First-principles data

crystal & symmetry & functional & remark & result & lab value \\
\hline
Ni5OF8 & Immm & r²SCAN+U & - & calculated direct band gap 4.57 eV & - \\
Mn2GeSi4O12 & C2 & r²SCAN+U+rVV10 & - & density 3.88 g/cm3; energy relative to the most stable decomposition products 47 meV per atom & - \\
Ti4Hg2InC3 & R3m & r2SCAN meta-GGA & - & density 8.43 g/cm3; E_coh 5.17 eV per atom; DOS at EF 0.353 per eV per atom & - \\
Zr3AlC & Pm-3m & r2SCAN meta-GGA & - & E_f -0.6 eV per atom & - \\
Nb5Bi4 & I4/m & r2SCAN meta-GGA & with spin-orbit coupling & energy relative to the most stable decomposition products 42 meV per atom & - \\
WSi2 & C222 & r2SCAN meta-GGA & - & E_f -0.3 eV per atom & WSi2 (C11 tetragonal, I4/mmm): formation enthalpy = -22 kcal/mol \\
Pt8PSe7 & R3m & r2SCAN meta-GGA & - & volume 20 Å³/atom & - \\
LaNiIrAs2 & P4/nmm & r2SCAN meta-GGA & - & density 10.20 g/cm3; energy relative to the most stable decomposition products 10 meV per atom; E_coh 5.19 eV per atom; DOS at EF 0.28 per eV per atom & - \\